GGA-PBEsol gives the (11-20) surface of SnGe2 (P3m1) (8.5 Å film, hydrogen-capped) an EA of 3.76 eV.
GGA-PBE predicts that the (100) surface of As2In3Sb (Imm2) (thickness t = 6.7 Å) has an EA of 4.34 eV.
GGA-PBE gives the (11-20) surface of GeMgN2 (P3m1) (thickness t = 4.9 Å) an EA of 4.37 eV.
r2SCAN+D3(BJ) gives the (11-20) surface of AlAsIn2P2 (P3m1) (thickness t = 6.2 Å) an EA of 4.63 eV.
As measured, Al2O3 (phase not stated) has an electron affinity of 1.35 eV. PBE+D4 gives the (001) surface of theta-Al2O3 (thickness t = 10.9 Å) an EA of 3.75 eV.
DFT-LDA predicts that the (010) surface of InAl4As4Sb (Imm2) (4.1 Å film) has an EA of 3.96 eV.
DFT-LDA predicts that the (010) surface of CdHg2Te5Zn2 (Cm) (thickness t = 4.4 Å) has an EA of 3.61 eV.
GGA-PBEsol predicts that a two-dimensional (2D) nanosheet of GeO3Ti has an EA of 3.95 eV.
HSE03 predicts that the (100) surface of InBiGaAlSb4 (I-4) (6.4 Å film) has an EA of 4.05 eV.
r2SCAN meta-GGA predicts that the (100) surface of perovskite CaMnO3 (Pnma) (thickness t = 8.0 Å) (remark: not the ground state) has an EA of 5.66 eV.
r2SCAN+rVV10 predicts that the (010) surface of HgP4 (P21/c) (13.0 Å film) has an EA of 4.40 eV.
GGA-PBEsol predicts that the (010) surface of Ca3MnO4 (C2/m) (thickness t = 6.6 Å) has an EA of 1.77 eV.
rev-vdW-DF2 gives the (11-20) surface of Cd2Te3Zn (P3m1) (thickness t = 6.9 Å) an EA of 4.05 eV.
GGA-PBE gives the (11-20) surface of In2CS (R3m) (7.7 Å film) an EA of 4.37 eV.
DFT-LDA predicts that a sheet of MoSSe (Pnma) (1 layer) has an EA of 4.27 eV.
GGA-PBEsol gives the (11-20) surface of In2NP (P3m1) (thickness t = 7.6 Å) an EA of 4.61 eV.
r2SCAN meta-GGA gives a two-dimensional (2D) nanosheet of S3SeTi2 an EA of 5.86 eV.
GGA-PBEsol predicts that the (110) surface of GeSiO4 (C2221) (10.0 Å film) has an EA of 4.48 eV.
r2SCAN meta-GGA gives the (001) surface of argutite (GeO2) (thickness t = 7.2 Å) an EA of 6.30 eV.
PBE0@PBE gives a two-dimensional (2D) nanosheet of S3Sb2 an EA of 4.72 eV.
DFT-LDA gives a two-dimensional (2D) nanosheet of Ge2SSe (P21/m) (thickness of 3 layers) an EA of 3.88 eV.
GGA-PBEsol predicts that the (010) surface of Ca2O4Sn (Pbam) (thickness t = 9.7 Å) has an EA of 2.42 eV.
GGA-PBEsol predicts that the (100) surface of beta-NaFeO2-type GeN2Zn (thickness t = 13.6 Å) has an EA of 4.42 eV.
GGA-PBEsol predicts that the (11-20) surface of CdMgSSe (P3m1) (8.3 Å film) has an EA of 3.98 eV.